| Crystal | Case | Method | Remark | Net s spin on the atom (in its PAW sphere) [electrons] | Net p spin on the atom (in its PAW sphere) [electrons] | Net d spin on the atom (in its PAW sphere) [electrons] |
|---|---|---|---|---|---|---|
| a-InGaZnO₄ (low density, 4.75 g/cc) | Zn atom (neighbours O at 1.89, 2.02 and 2.11 Å; H at 1.75 Å; nearest metal Ga at 2.82 Å; 1.71 Å from the defect) at an O vacancy holding one H (charge 0; as H on metal; the missing O was bonded to 1 In, 1 Ga and 1 Zn; nearest metals Zn at 1.7 Å, Ga at 1.9 Å, In at 2.8 Å, Ga at 3.2 Å and Zn at 3.7 Å) | r2SCAN | a learned potential made the glass; it may ionize in a larger cell; this form is never the stable one in HSE06 | 0.016 | 0.014 | 0.005 |